First-principles data

Compound; Case; Theory; Remark; Calculated mean energy of the Sb p level in the gap (above the valence band edge) [eV]; Calculated bottom of the Sb p level in the gap (above the valence band edge) [eV]; Calculated top of the Sb p level in the gap (above the valence band edge) [eV]; Fractional occupation of the Sb p impurity level within the gap [%]; Share on Sb of the Sb p level in the gap [%]
SiC (polytype 4H, P63mc) with 7.6×10²⁰ cm⁻³ of Sb impurities at 1.56% occupancy of the C sublattice; r2SCAN cell dimensions of the dopant-free crystal, periodic neutral dopants, h site 4-fold coordinated by Si, local point group 3m, spin-orbit effects excluded; HSE06 on r2SCAN geometries; "not checked against measurements; another form is close in energy, and other methods may prefer it; the valence band edge is ill-defined"; 0.25; 0.21; 0.31; 100; 27